DFT results

Calculations on the unimolecular gas-phase decomposition of MgI(NH2) to MgI + NH2 with ωB97M-V//ωB97X-D3(BJ) (remark: not checked against measurements) yield a bond strength (BDE, 0 K) of 3.58 eV.
Calculations on 1/6[11-2](111) slip in scandium trialuminide in Pm-3m, No. 221 (cut between adjacent atomic planes with a spacing of 2.36 Å) with DFT-r2SCAN (remark: not checked against measurements) yield an unstable stacking energy, atoms relaxed only perpendicular to the fault plane of 621 mJ/m², a u_max/u_slip on the γ-line, with relaxation only perpendicular to the slip plane of 0.74, a τ_max (relaxed only along the normal) of 7.91 GPa and a generalised stacking fault energy at complete slip, with relaxation restricted to the normal direction of 571 mJ/m².
Calculations on a C atom (in C5H5Mg; bonded to H, 2 C and Mg; one of 3 alike) of reacted MgCp2 (split into C5H5Mg (on O and Zn) and C5H5 (on In)) on bare amorphous InGaZnO4 (coverage 0.86 per nm²) with PBEsol ΔSCF on r2SCAN+rVV10 geometries (remark: its lab check passed, but had no case like this; one small patch, and a learned potential made the glass; other products may be lower) yield a C 1s binding energy (referenced to the vacuum level of the adsorbate-free surface, calibrated to one measured line) of 290.14 eV.
Calculations on the Si-terminated fluorite CoSi2(111) / CsCl-type RhAl(110) junction (listed from the bottom up, strained by up to 2%, each crystal's close-packed rows turned from the last one's by 9°) with DFT-r2SCAN (remark: an idealized interface) yield a net Bader charge per unit area on the bottom CoSi2 layer of -1.2 e/nm² and a net Bader charge per area of the upper RhAl of 1.2 e/nm².
Calculations on gaseous PtO3 (name: platinum trioxide) with PBE0-D3(BJ)//ωB97X-D3(BJ) (remark: not checked against measurements) yield an electron affinity (vertical) of 2.84 eV, an adiabatic electron affinity (AEA) of 3.03 eV and a vertical electron detachment energy of the anion of 3.19 eV.
Calculations on a free-standing (110) film of 5 cation layers cut from zinc blende (F-43m) GaN (indexed on a 4.5 × 4.5 × 4.5 Å cell, bare) with r2SCAN+rVV10 (remark: not checked against measurements) yield a d_1,2 (cation layers numbered from the surface, mean of both surfaces) of 1.350 angstrom and a d_2,3 (cation layers numbered from the surface, mean of both surfaces) of 1.633 angstrom.
Calculations on the surface reaction AlH(CH3)2I(ads) + TaI4(ads) → Al(CH3)2I(ads) + TaHI4(ads) on Al-terminated Al3Ta(110) with rev-vdW-DF2 (remark: this method puts whole depositions too far uphill) yield a reaction energy with each species adsorbed separately of -0.16 eV.
With r2SCAN+rVV10, we obtain for a Mo atom (bonded to 2 O and 2 Cl, and to 2 O of the surface) of intact adsorbed MoO2Cl2 on hydroxylated monoclinic HfO2(-111), with 2.3 terminal OH and 2.3 bridging OH per nm² (coverage 0.76 per nm²) a smallest bonded Mo–O distance of 1.67 angstrom, a Mo-O bond length (max) of 1.75 angstrom, a smallest bonded Mo–Cl distance of 2.30 angstrom, a Mo-Cl bond length (max) of 2.53 angstrom, a minimum Mo–O bond distance to the substrate of 2.06 angstrom and a longest Mo–O(surf) bond length of 2.28 angstrom.
Calculations on AlH2F adspecies on the Al termination of Al3Ti(110) with optB88-vdW//rev-vdW-DF2 (remark: the same calculation in rev-vdW-DF2 missed its lab check) yield a ΔE_ads (negative for stable adsorption) of -1.80 eV and a formation energy referenced to solid Al and gas-phase HF and H2 of -2.47 eV.
With harmonic transition-state theory on rev-vdW-DF2, we obtain for the Langmuir–Hinshelwood reaction between Mo(NH)F* and H* giving Mo(NH)* and HF* on Mo/N-terminated beta-Mo2N(001) (remark: this method missed its lab check on barriers; the program warned about an electronic state; the barrier may be far too high, as the path may not begin at the reactant's lowest pose) a log10 of the reverse rate coefficient in s⁻¹ per surface site at 300 °C, for unit coverages of the reacting species of 9.9.
With RPBE, we obtain for O at the coincidence interface of Rh(111) with Si-terminated 3C-SiC(111) (one solute atom per 0.75 nm², matched at 4:3 surface cells, rotated by 30°, SiC strained by 0.7% and 0.7%) (remark: the same calculation in r2SCAN missed its lab check; an idealized interface, with no sites tried inside the SiC; the conductor would break within itself first; includes a transfer of charge that parted faces wouldn't have) a solute-induced change in the work of separation per solute atom in the Rice-Wang model, solute on the SiC side after fracture (negative = embrittling) of -3.05 eV.
With r2SCAN+rVV10 on rev-vdW-DF2 geometries, we obtain for an ordered monolayer of the amine C18H39N (R-NH2 → RNH2*, R = octadecyl) on (111) face of bare copper (remark: this kind of calculation missed its lab check) a most stable coverage by energy per molecule (among 3.64, 4.55 and 5.21) of 3.64 molecules/nm².
Calculations on the Σ99 (557)[1-10] symmetric tilt grain boundary in rock-salt TiN with DFT-r2SCAN yield a radius of the largest interstitial hole, to the nearest nucleus of 1.96 angstrom.
With r2SCAN+rVV10, we obtain for AlMe3 adsorbed on amorphous Al2O3 with 7.2 OH per nm² (adsorbed as the whole molecule, 0.90 per square nanometre) (remark: one small patch, and a learned potential made the glass; the surface is metastable, as it has a lower form; at best metastable, as a reacted form is lower in r2SCAN+rVV10; a bond of the surface opens) an E_def,surf of 0.26 eV, an adsorbate contribution to the deformation energy of 0.40 eV, an adsorbate-surface interaction energy relative to the deformed fragments of -2.56 eV and an E_ads,nl (nonlocal dispersion part of the adsorption energy) of -0.33 eV.
Calculations on substitutional defect (NH2)_S in an unsupported 2H-WS2 monolayer with r2SCAN+rVV10 (remark: a lower bound, as the guest's own compounds aren't counted; not checked against measurements) yield a formation energy of the neutral defect under W-rich conditions, with N from N2 gas and H from H2 gas of 0.29 eV and a formation energy of the neutral defect under S-rich conditions, with N from N2 gas and H from H2 gas of 1.57 eV.
With RPBE on rescaled rev-vdW-DF2 geometries, we obtain for S in place of one Ir atom 0.8 Å below the Si-terminated IrSi(011) surface (axes b < a < c, S relaxes off the site) (remark: the same calculation in rev-vdW-DF2 missed its lab check on pure metals; reference state: a whole plane shifted sideways, so it may depend on the slab's size) an energy change on moving the impurity to this site from an equivalent site 3.5 Å below the surface of -1.62 eV.
With r2SCAN+rVV10, we obtain for SnS-structured monolayer SnTe (paraelectric structure with the lattice parameters of the polar phase, at a biaxial strain of -4%) (remark: not checked against measurements; it has no polar well) a ΔE vs. the polar structure of 0.00 meV per 4-atom cell.
With r2SCAN+rVV10, we obtain for the reaction Ru(tmm)(CO)3 → Ru(tmm)(CO)2* + CO* (Ru(tmm)(CO)3 = tricarbonyl(trimethylenemethane)ruthenium) at a full inhibitor layer of (dimethylamino)trimethylsilane (bound by SiMe3(NMe2) → SiC5H14N* + ½ H2; 1.8 per nm²) on bare platinum(111) (1.67 nm² periodic slab model) (remark: not checked against measurements; the inhibitors move aside, over an unknown barrier; the top may be a constrained point on the way into the layer) an ETS relative to the separated reactants of 0.26 eV and a ΔETS, inhibited minus uninhibited surface, each at its best site of 3.96 eV.
With transition-state theory on optB88-vdW//r2SCAN+rVV10, we obtain for MoCl5 adsorbed on a full inhibitor layer of trichloro(propyl)silane (bound by Si(nPr)Cl3 → SiC3H7* + 3 Cl*; 1.3 per nm²) on bare tungsten(110) (A = 1.48 nm², P = 10 Pa) (remark: not checked against measurements; the inhibitors move aside, over an unknown barrier; with estimated vibrations) a log10 of the equilibrium fractional coverage by the intact molecule at 400 °C, ignoring reactions of 0.0.
Calculations on the mean line of the regular Si atoms 3 to 5.5 Å from the metal in the amorphous SiO2 in a stack of Mo(110)/a-SiO2/Mo(110) stack with 1.8 extra O atoms per nm² with PBEsol ΔSCF on r2SCAN geometries (remark: one small model of the interface; the stack has a lower, rebuilt form; the oxide's binding energies are probably too high) yield a Si 2p BE (vs. EF, calibrated to one measured line) of 103.43 eV.
With HSE06 on r2SCAN+rVV10 geometries, we obtain for antipolar orthorhombic (Pbca) ZrO2 with Ge on 6.25% of the cation sites (clamped to the polar phase's (111) plane at -1% biaxial strain, in its own lowest orientation, one quasi-random Zr30Ge2O64 cell) (remark: not checked against measurements) a highest occupied state relative to that of the polar Pca2_1 film (anion alignment) of 0.11 eV and a conduction band edge relative to that of the polar Pca21 film, with levels aligned at the anions of -0.34 eV.
Calculations on gaseous W(CO)4(N2) (name: tetracarbonyl(dinitrogen)tungsten) with binary-encounter-Bethe (BEB) theory on Hartree-Fock orbitals with an ωB97M-V threshold (remark: not checked against measurements; its ionization threshold is unsure; Hartree-Fock's electronic state may differ from DFT's) yield a peak total electron-impact ionisation cross-section of 18.6 Å² and an energy of the electron-impact ionisation cross-section maximum of 86 eV.
With RPBE//rev-vdW-DF2, we obtain for an adlayer of cymene on Ru(0001) (1.59 nm² cell, cymene: p-cymene) (remark: not checked against measurements) an average E_ads at 0.6 adsorbates/nm², negative for exothermic adsorption of -0.12 eV, an average E_ads at 1.3 adsorbates/nm², negative for exothermic adsorption of 0.13 eV and an average E_ads at 1.9 adsorbates/nm², negative for exothermic adsorption of 0.39 eV.
Calculations on Zr(NMe2)4 adsorbed on a free monolayer of MoS2 (coverage 0.72 per nm², intact) with rev-vdW-DF2//r2SCAN+rVV10 (remark: not checked against measurements) yield a binding energy to the surface (negative if bound) of -0.77 eV.